formula & system & theory & remark & min. Ga-O bond distance [Å] & longest Ga-O bond distance [Å] & substrate–adsorbate bond distance d(Ga–C) [Å] \\
\hline
clean amorphous InGaZnO₄ surface & surface Ga atom (bonded to 4 O, and to C of the adsorbate; 1.6 Å below the adsorbate-free surface's top heavy atom) beside intact adsorbed (3-dimethylaminopropyl)dimethylindium, coverage 0.86 per nm² & r2SCAN+rVV10 & one small patch, and a learned potential made the glass; partly dissociated, with a bond stretched by over 18%; at best metastable, as a reacted form is lower & 1.90 & 2.12 & 2.00 \\